When ZnTe (F-43m) at ambient pressure is measured, the electron mass is 0.12 m_e (average weighted mass). According to DFT-LDA, zinc blende ZnTe (at p = 1 GPa) has a CBM effective mass of 0.09 m₀.